First-principles data

Sb substituting for Si at the coincidence interface of tetragonal MoSi2(110) with N-terminated TiN(111), most stable site, one solute atom per 0.71 nm², matched at 4:9 surface cells, rotated by 0.1°, TiN strained by 0.9% and 0.6% | r²SCAN (remark: an idealized interface, with no sites tried inside the TiN) | nearest Si neighbor distance of the Sb solute: 2.70 angstrom | nearest Mo neighbor distance of the Sb solute: 2.71 angstrom | nearest N neighbor distance of the Sb solute: 3.03 angstrom | Sb solute charge from Bader analysis: 0.08 e | antimony solute atomic volume from Voronoi analysis: 18.8 Å³